Computed values

Formula	Space group	Functional	Remark	Excess enthalpy over a mechanical mixture of C2 ScYSi₂O₇ and C2 ScAlSi₂O₇ [meV/atom]
Sc₂YAlSi₄O₁₄	C2	PBEsol	doubtful: the cell and its end members may not have kept one structure	24.02